First-principles data

At the r²SCAN shifted to the HSE06 gap level, SrGe2O5 (Cmce, orthorhombic) shows a refractive index in the long-wavelength limit of 1.86, an ε∞ of 3.44, a refractive index n (λ = 589 nm) of 1.88, a static electronic birefringence of 0.019, a double refraction for 589 nm light of 0.020 and a V-number of 49.
At the r²SCAN+U shifted to the HSE06 gap level, MgTi11O20 (Pm, monoclinic) shows a refractive index in the long-wavelength limit of 2.40, an ε∞ of 5.74, a refractive index n (λ = 589 nm) of 1.98, a static electronic birefringence of 0.154, a double refraction for 589 nm light of 0.405 and a direct absorption onset at α = 1 μm⁻¹ of 1.39 eV.
According to r²SCAN, CuPdAsO6 (P-31c, trigonal) has a bare plasma frequency ωpl of 1.33 eV, a root-mean-square Fermi velocity of 1.51 ×10⁵ m/s, a product of electrical resistivity ρ and carrier mean free path λ of 45.1 ×10⁻¹⁶ Ω m², a minimum plasma energy ħω_p of 1.09 eV, an ωp,max of 1.71 eV and a best-axis ρλ of 26.9 ×10⁻¹⁶ Ω m².
According to r²SCAN shifted to the HSE06 gap, ErYO2(CN2) (P3m1, trigonal) has a refractive index for 589 nm light polarised normal to the c axis of 1.85 and a refractive index at 589 nm for light polarized along c of 2.21.
According to r²SCAN+rVV10, vacancy-ordered double perovskite caesium hafnium iodide has a shear modulus of 7.7 GPa, a modulus of elasticity in tension of 19.6 GPa, a Poisson coefficient of 0.27, a ρ_calc of 5.16 g/cm^3, a bulk modulus (K) of 13.9 GPa and a Ranganathan–Ostoja-Starzewski anisotropy index of 0.68.
At the r²SCAN level, Mg3Ru2CuSn3 (P-62m, hexagonal) shows a formation energy of -0.11 eV per atom.
According to r²SCAN, TaPd5Al (P4/mmm, tetragonal) has an interband imaginary permittivity ε″ at 0.5 eV of 14, an interband imaginary permittivity ε″ at 0.75 eV of 18, an interband imaginary permittivity ε″ at 1 eV of 21, an interband imaginary permittivity ε″ at 1.25 eV of 26, an interband imaginary permittivity ε″ at 1.5 eV of 23 and an interband imaginary permittivity ε″ at 2 eV of 34.
At the r²SCAN+rVV10 level, C15H17N3O (P-1, triclinic) shows an electron effective mass m* of 4.80 m_0.
At the r²SCAN+rVV10 level, Cs2TlSbBr6 (P21/c, monoclinic) shows an electric field gradient Vzz at Sb of 0.55 ×10²¹ V/m², an EFG asymmetry (Sb) of 0.77, an absolute value of the nuclear quadrupole coupling constant of antimony of 7.27 MHz and a highest-frequency Sb NQR line of 2.00 MHz.
At the r²SCAN level, YOsB2 (Pnma, orthorhombic) shows a Fermi-level DOS projected onto Y 4d orbitals (per eV per Y atom) of 0.23, a Fermi-level DOS projected onto Os 5d orbitals (per eV per Os atom) of 0.75 and a Fermi-level DOS projected onto B 2p orbitals (per eV per B atom) of 0.19.
According to r²SCAN, NbZnGa (Amm2, orthorhombic) has a Fermi-level DOS projected onto Nb 4d orbitals (per eV per Nb atom) of 0.51, a Fermi-level DOS projected onto Zn 3d orbitals (per eV per Zn atom) of 0.011, a Fermi-level DOS projected onto Ga 4s orbitals (per eV per Ga atom) of 0.007 and a Fermi-level DOS projected onto Ga 4p orbitals (per eV per Ga atom) of 0.091.
According to r²SCAN, Cs6NpO6 (R-3, rhombohedral) has an absolute local spin moment on Np including SOC of 0.97 μ_B and a total ms (with SOC) of 0.95 μB per formula unit.